Task: estimate the DFT-PBEsol result for Pd4Ga3Si (R3, rhombohedral).
Answer: logarithmic mean energy of the phonons that couple 14.6 meV and product of λ and the phonons' mean square energy 74 meV²